CNi2RuZn in P4/mmm / DFT (r2SCAN) / lightness in the CIE L*a*b* color space 80 / CIE a* -2 / b* 15 / C*_ab 15
CoCsO8S2 in P-1 / r2SCAN+U shifted to the HSE06 gap / principal refractive index at 589 nm (53° from a) 1.76 / refractive index at 589 nm for light polarized at 45° to b 1.82 / principal refractive index at 589 nm (37° from a) 2.07
CuLiMgS2 in Pccm / DFT (r2SCAN) / absolute value of the nuclear quadrupole coupling constant of copper 67.1 MHz / highest-frequency Cu NQR line 33.9 MHz / principal component of the electric field gradient at the magnesium site 0.63 ×10²¹ V/m² / EFG asymmetry parameter η at the Mg site 0.93 / absolute value of the nuclear quadrupole coupling constant of magnesium 3.03 MHz / highest-frequency Mg NQR line 0.810 MHz
GeHf2V3 in P6_3/mmc / DFT (r2SCAN) / average Hf Bader charge 1.09 e / average V Bader charge -0.20 e / average Ge Bader charge -1.58 e
CoS8Ti4 in C2/m / DFT (r2SCAN) / per-atom electron population of the occupied Co(3d) states 7.6 / cobalt 3d band centre (filled states only, Fermi level at zero) -2.11 eV / per-atom electron population of the occupied Ti(3d) states 2.7 / titanium 3d band centre (filled states only, Fermi level at zero) -3.55 eV / per-atom electron population of the occupied S(3p) states 4.6 / sulfur 3p band centre (filled states only, Fermi level at zero) -3.83 eV
CoHfIr in Imma / DFT (r2SCAN) / lightness in the CIE L*a*b* color space 82 / CIE a* 0.00 / b* 1 / C*_ab 1
Ba2O6SrTc in P2_1/c / DFT (r2SCAN) / Ba-5d N(E_F) per eV per Ba atom 0.037 / Sr-4d N(E_F) per eV per Sr atom 0.051 / Tc-4d N(E_F) per eV per Tc atom 0.94 / O-2p N(E_F) per eV per O atom 0.11
Pd3Pt2Sb2 in C2/m / DFT (r2SCAN) / interband imaginary permittivity ε″ at 0.5 eV 63 / interband imaginary permittivity ε″ at 0.75 eV 49 / interband imaginary permittivity ε″ at 1 eV 35 / interband imaginary permittivity ε″ at 1.25 eV 26 / interband imaginary permittivity ε″ at 1.5 eV 21 / interband imaginary permittivity ε″ at 2 eV 16
Ag9Mg3Sr in C2/m / DFT (r2SCAN) / shortest Mg–Ag bond length 2.77 Å / Ag–Ag nearest-neighbor distance 2.81 Å / shortest Sr–Ag bond length 3.37 Å
Ce4O7Se3Si2 in I4_1/amd / hybrid DFT (HSE06) / calculated smallest direct band-gap energy E_g,dir 3.18 eV
NaHS4 in P-1 / r2SCAN+rVV10 / calculated smallest direct band-gap energy E_g,dir 1.31 eV
Br2FN3Sr6 in P-3m1 / hybrid DFT (HSE06) / calculated energy gap 2.7 eV
(C4H4N2)(C4H4O4) in P-1 / r2SCAN+rVV10 / shortest H–O bond length 1.03 Å / shortest C–H bond length 1.08 Å / shortest C–O bond length 1.22 Å / shortest C–N bond length 1.33 Å
D019 CrCo3 in P63/mmc / DFT (r2SCAN) / C11 345 GPa / C12 121 GPa / C13 55.4 GPa / C33 363 GPa / C44 106 GPa
Cu3TiZn4 in P4/mmm / DFT (r2SCAN) / mean atomic volume 13 Å³ per atom
AgGaGe2Se6 in Cc / r2SCAN+rVV10 / formation energy -0.4 eV atom⁻¹